Computed values

Calculations on the reaction MoOF4 → MoOF3* + F* on amorphous TiO2 with 4.1 OH per nm² (1.46 nm² cell) with HSE06-D3(BJ)//r²SCAN+rVV10 (remark: not checked against measurements; one patch of a glass that a learned potential made) yield a reaction energy before product desorption, relative to the separated reactants of -1.24 eV.